Simulation summary

When the reaction Ca-O + HF → Ca-F + H-O of one molecule with one Ca-O bond in CaMgSi₂O₆ (amorphous) (at one 2.29 Å bond picked for a low transition state, with the attacked Ca bonded to 7 O, and the leaving O to 1 Si, 1 Mg and 1 Ca at angles of 93° and 143° to the bond) is calculated with r2SCAN+rVV10 (remark: this method missed its lab check on reaction energies; a learned potential made the glass; other bonds change too; the search is unsure in glasses with a metal; the molecule falls apart with no barrier; includes a lasting rearrangement of the glass), the reaction free energy (25 °C, 1 bar of each gas) is -1.21 eV, the reaction free energy (400 °C, 1 bar of each gas) is -0.64 eV and the reaction free energy (900 °C, 1 bar of each gas) is 0.10 eV. When the reaction Ga-O + H2S → Ga-SH + H-O of one molecule with one Ga-O bond in Ga₂O₃ (amorphous) (at one 1.85 Å bond picked as typical, with the attacked Ga bonded to 5 O, and the leaving O to 2 Ga at an angle of 126° to the bond) is calculated with r2SCAN+rVV10 (remark: this method missed its lab check on reaction energies; a learned potential made the glass; other bonds change too; the search is unsure in glasses with a metal; the attacked bond doesn't fully break), the reaction free energy (25 °C, 1 bar of each gas) is 1.35 eV, the reaction free energy (400 °C, 1 bar of each gas) is 2.05 eV and the reaction free energy (900 °C, 1 bar of each gas) is 2.96 eV. We ran r2SCAN+rVV10 on the reaction Sn-O + H2O → Sn-OH + H-O of one molecule with one Sn-O bond in ZnSnO₃ (amorphous) (at one 2.13 Å bond picked as typical, with the attacked Sn bonded to 6 O, and the leaving O to 1 Zn and 2 Sn at angles of 102° and 134° to the bond) (remark: this method missed its lab check on reaction energies; a learned potential made the glass; other bonds change too; the search is unsure in glasses with a metal; the molecule falls apart with no barrier; the attacked bond doesn't fully break) and found that its reaction free energy (25 °C, 1 bar of each gas) is 1.73 eV, its reaction free energy (400 °C, 1 bar of each gas) is 2.41 eV and its reaction free energy (900 °C, 1 bar of each gas) is 3.28 eV. We ran r2SCAN+rVV10 on the reaction S-S + H2O → S-OH + H-S of one molecule with one S-S bond in GeS₂ (amorphous) (at one 2.06 Å bond picked for a low transition state, with the attacked S bonded to 1 S and 1 Ge, and the leaving S to 1 S and 1 Ge at an angle of 100° to the bond) (remark: this method missed its lab check on reaction energies; a learned potential made the glass) and found that its reaction free energy (25 °C, 1 bar of each gas) is 1.28 eV, its reaction free energy (400 °C, 1 bar of each gas) is 1.81 eV and its reaction free energy (900 °C, 1 bar of each gas) is 2.47 eV.